Calculated properties

Crystal & Space group & Method & Calculated band-gap energy [eV] \\
\hline
AlFeRuV & P4/nmm & HSE06 & 0.44 \\